formula & space group & case & method & remark & result \\
\hline
In-Ga-Zn oxide (amorphous, 2:1:1 metal atomic ratio) & - & O atom (bonded to 1 In, 1 Ga and 1 Zn at 1.84 to 2.03 Å), undefected host, quenched structure no. 3 & HSE06 on r2SCAN geometries & such values missed their lab check; a learned potential made the glass & oxygen-17 quadrupolar coupling C_Q 3.94 MHz \\
Ir(111), with a quarter layer of O in fcc hollows (2×2) & - & N atom (bonded to 2 C and Sn, and to Ir of the surface; one of 2 alike) of intact adsorbed Sn(NMe2)4, coverage 0.98 per nm² & r2SCAN ΔSCF on r2SCAN+rVV10 geometries & not checked against measurements; partly dissociated, with a bond stretched by over 18% & vacuum-referenced N 1s binding-energy shift (using the adsorbate-free surface work function) relative to N bonded to 2 C and Sn in gaseous Sn(NMe2)4 -0.13 eV; initial-state contribution to the N 1s core-level shift relative to N bonded to 2 C and Sn in gas-phase Sn(NMe2)4, after adding the work function of the adsorbate-free surface 2.62 eV; final-state (screening) part of the N 1s shift (relative to N bonded to 2 C and Sn in gaseous Sn(NMe2)4, after adding the adsorbate-free surface's work function) -2.75 eV \\
water-induced Si–O bond scission in aqueous Si(OSiH3)F2-OSiH3 (a molecular model of SiO2) & - & pure water, 3 explicit water molecules added, associative alternative to the lowest pathway identified & r2SCAN-D4/SMD//B3LYP-D4 & this method missed its lab check & largest free energy barrier at 25 °C measured from the reactants or any preceding minimum 38.7 kJ mol⁻¹ \\
the gas-phase reaction Si(CH3)2(N(CH3)2)2 + Si(OH)2(OSiH3)2 → Si(CH3)2(N(CH3)2)(OSi(OH)(OSiH3)2) + HN(CH3)2 & - & second reactant: a molecular model of a geminal silanol; surface modeled: silica & PW6B95-D3(BJ)//ωB97X-D3(BJ) & not checked against measurements; part of the path wasn't followed, so the barrier may be higher & enthalpy barrier at 298 K with respect to the free reactants on the singlet potential energy surface 17.7 kJ mol⁻¹ \\
β-Si3N4 & P63/m & C on Si's site next to P on Si's site, charge 0, spin 1/2, about C1 symmetry, nucleus: N with 1 P at 1.54 Å and 1 Si at 1.66 Å, 2.51 Å from the atom with the most spin & hybrid DFT (HSE06) & - & ¹⁴N principal hyperfine coupling constant (smallest in magnitude) 13.7 MHz; ¹⁴N A-tensor eigenvalue of intermediate magnitude 13.7 MHz; A(¹⁴N) principal value (largest in magnitude) 17.1 MHz; core polarisation term of the ¹⁴N isotropic HFCC -0.61 MHz \\
C substituting for O in a TiN(001)/monoclinic ZrO2(010)/TiN(001) stack carrying 5.5 extra O atoms per nm² & - & 0.8 Å from the outermost atomic plane of the electrode at interface 1, coordinated by 1 Ti and 2 Zr, 9.2×10¹³ cm⁻² & DFT (r2SCAN) & one site in one model; the defect moves or rebonds away from this site; includes another atom's leaving its site; includes a wider rearrangement of the stack; not checked against measurements & defect formation energy (DFE) at the electrode's E_F, w.r.t. C(graphite) and molecular O2 4.63 eV \\
[TiF2(OH)2(H2O)2](aq) (distorted O_h, singlet) → [TiF2(OH)2(H2O)](aq) (TBP, singlet) & - & water in the balanced reaction taken as liquid & LC-ωPBE-D3(BJ)/SMD//B3LYP-D4 with no outer waters & not checked against measurements & change in standard Gibbs free energy at 25 °C 1.0 kJ mol⁻¹ \\
Al3Zr & I4/mmm, No. 139 & randomly placed Zr atoms on Al sites, Al3Zr-type structure, defects on 16% of Al positions, 12.0 per 100 lattice sites overall, static atoms, direction-averaged & PBEsol + Kubo-Greenwood & not checked against measurements & electrical resistivity in the T → 0 limit 160 μΩ cm; ratio of residual resistivity ρ_0 to defect content 13 μΩ cm per % of sites \\